Computed values

According to r²SCAN, AlMn<sub>2</sub>Ge in #107 (fixed Mn<sub>2</sub>GaGe cell) (remark: doubtful: the cells may be in different spin or electronic states, so their differences needn't come from the stated change) has a lowest optical phonon at the zone centre (negative if imaginary) of 91.40 cm⁻¹. At the r²SCAN level, AuAg4 in I4/m (at 2.5 GPa) shows a lowest optical phonon at the zone centre (negative if imaginary) of 89.88 cm⁻¹. At the HSE level, Cu<sub>3</sub>Mo in #47 shows a lowest optical phonon at the zone centre (negative if imaginary) of 79.71 cm⁻¹. According to r²SCAN, Hg<sub>2</sub>Cd<sub>3</sub>Te<sub>5</sub> in #44 has a lowest optical phonon at the zone centre (negative if imaginary) of 18.91 cm⁻¹, a mean lattice thermal conductivity at 300 K of 1.184 W/(m K) and a mean lattice thermal conductivity at 300 K with a single isotope of each element of 1.188 W/(m K).